Calculated properties

Al$_{4}$Ni$_{13}$Y$_{6}$ [Im$\bar{3}$m] | r²SCAN | nearest-neighbour bond length d(Ni–Al): 2.46 Å | nearest-neighbour bond length d(Y–Ni): 2.68 Å
Al$_{4}$Ir$_{5}$Hf [P4/mmm] | r²SCAN | nearest-neighbour bond length d(Ir–Al): 2.57 Å | nearest-neighbour bond length d(Hf–Ir): 2.85 Å
GaInMgS$_{4}$ [Imma] | r²SCAN | nearest-neighbour bond length d(Ga–S): 2.30 Å | nearest-neighbour bond length d(Mg–S): 2.57 Å | nearest-neighbour bond length d(In–S): 2.60 Å
LaMg2Ag2 [I4/mmm] | r²SCAN | smallest silver–silver separation d$_{min}$: 2.78 Å | nearest-neighbour bond length d(Mg–Ag): 2.82 Å | nearest-neighbour bond length d(La–Ag): 3.35 Å
Zn$_{3}$AgRh$_{2}$ [Cmmm] | r²SCAN | nearest-neighbour bond length d(Rh–Zn): 2.56 Å | nearest-neighbour bond length d(Ag–Zn): 2.62 Å
Ni$_{2}$YGe [Pnma] | r²SCAN | nearest-neighbour bond length d(Ni–Ge): 2.38 Å | nearest-neighbour bond length d(Y–Ni): 2.84 Å
Zn$_{2}$CoBaGe [P4/mmm] | r²SCAN | nearest-neighbour bond length d(Co–Ge): 2.27 Å | nearest-neighbour bond length d(Co–Zn): 2.38 Å | nearest-neighbour bond length d(Ba–Zn): 3.29 Å
FeMn [P4/mmm] | r²SCAN | smallest iron–iron separation d$_{min}$: 2.50 Å | smallest manganese–manganese separation d$_{min}$: 2.50 Å
Co2NiZn [P4mm] | r²SCAN | smallest cobalt–cobalt separation d$_{min}$: 2.44 Å | nearest-neighbour bond length d(Co–Ni): 2.46 Å | nearest-neighbour bond length d(Ni–Zn): 2.53 Å
Pa$_{2}$MnBiO$_{8}$ [I$\bar{4}$] | r²SCAN | nearest-neighbour bond length d(Mn–O): 1.93 Å | nearest-neighbour bond length d(Pa–O): 2.14 Å | nearest-neighbour bond length d(Bi–O): 2.26 Å
Sn$_{2}$PdIrLa [P2$_{1}$/m] | r²SCAN | nearest-neighbour bond length d(Ir–Sn): 2.58 Å | nearest-neighbour bond length d(Pd–Sn): 2.66 Å | nearest-neighbour bond length d(La–Pd): 3.26 Å
Al$_{2}$ZnZr$_{2}$ [C2/m] | r²SCAN | nearest-neighbour bond length d(Zn–Al): 2.45 Å | nearest-neighbour bond length d(Zr–Al): 2.85 Å
NaPuP$_{2}$O$_{8}$ [C2/m] | r²SCAN+U | nearest-neighbour bond length d(P–O): 1.47 Å | nearest-neighbour bond length d(Pu–O): 2.12 Å | nearest-neighbour bond length d(Na–O): 2.27 Å
Ga$_{5}$Co$_{6}$ [C2/m] | r²SCAN | smallest cobalt–cobalt separation d$_{min}$: 2.39 Å | nearest-neighbour bond length d(Co–Ga): 2.40 Å
MoMgRbF$_{6}$ [Imma] | r²SCAN+U | nearest-neighbour bond length d(Mg–F): 1.91 Å | nearest-neighbour bond length d(Mo–F): 2.05 Å | nearest-neighbour bond length d(Rb–F): 2.88 Å
Zn$_{4}$PtMg [F$\bar{4}$3m] | r²SCAN | smallest zinc–zinc separation d$_{min}$: 2.47 Å | nearest-neighbour bond length d(Mg–Zn): 2.90 Å | nearest-neighbour bond length d(Pt–Zn): 2.90 Å
Hg$_{2}$HF$_{6}$ [C2/m] | r²SCAN | nearest-neighbour bond length d(H–F): 1.14 Å | nearest-neighbour bond length d(Hg–F): 2.13 Å
K2CaInSb2 [Ibam] | r²SCAN+rVV10 | nearest-neighbour bond length d(In–Sb): 3.09 Å | nearest-neighbour bond length d(Ca–Sb): 3.12 Å | nearest-neighbour bond length d(K–Sb): 3.57 Å
RuLa$_{5}$Se$_{4}$ [I4/m] | r²SCAN+rVV10 | nearest-neighbour bond length d(La–Ru): 2.77 Å | nearest-neighbour bond length d(La–Se): 3.02 Å
Cs2Fe(SO4)2·2H2O [P-1] | r²SCAN+U | nearest-neighbour bond length d(H–O): 0.97 Å | nearest-neighbour bond length d(S–O): 1.46 Å | nearest-neighbour bond length d(Fe–O): 2.09 Å | nearest-neighbour bond length d(Cs–O): 3.11 Å
BiLa$_{3}$AsO [P2$_{1}$/m] | r²SCAN+rVV10 | nearest-neighbour bond length d(La–O): 2.34 Å | nearest-neighbour bond length d(La–As): 3.00 Å | nearest-neighbour bond length d(La–Bi): 3.30 Å
Ru$_{2}$Ca$_{3}$O$_{7}$ [P2/c] | r²SCAN | nearest-neighbour bond length d(Ru–O): 1.96 Å | nearest-neighbour bond length d(Ca–O): 2.27 Å
RbCsCl$_{2}$F$_{8}$ [I$\bar{4}$] | r²SCAN | nearest-neighbour bond length d(Cl–F): 1.82 Å | nearest-neighbour bond length d(Rb–F): 2.82 Å | nearest-neighbour bond length d(Cs–F): 3.16 Å
Np$_{3}$U$_{2}$O$_{10}$ [P$\bar{1}$] | r²SCAN+U | nearest-neighbour bond length d(Np–O): 2.29 Å | nearest-neighbour bond length d(U–O): 2.29 Å